DFT results

## SrCa3Zn8 (P3m1)
r²SCAN results
ε2^inter(0.5 eV): 77
ε2^inter(0.75 eV): 41
ε2^inter(1 eV): 38
ε2^inter(1.25 eV): 39
ε2^inter(1.5 eV): 27
ε2^inter(2 eV): 17

## La2PtCu2 (C2/m, monoclinic)
r²SCAN results
ε2^inter(3 eV): 12
ε2^inter(5 eV): 6.3